Computed values

SevenNet-l3i5 (machine-learned potential) predicts that Li$_{4}$MoFe$_{3}$P$_{4}$ (space group Amm2) has a K$_{0}$ of 73 GPa. PBEsol predicts that Pt2In3Al (space group Cmmm) (-4.5% biaxial strain in the (001) plane, other dimensions held) has a DOS within ~0.4 eV of E$_{F}$ of 0.355 states/eV per atom and a ⟨σ$_{∥}$⟩ (tension positive) of -14.64 GPa. MACE-MPA-0 (machine-learned potential) gives Ru$_{3}$PtNiSi$_{5}$ (space group P4mm) a heat of formation of -0.47 eV atom⁻¹. PBEsol predicts that Fe5Co2 (space group C2/m) has a magnetic moment per atom of 2.27 Bohr magnetons per atom.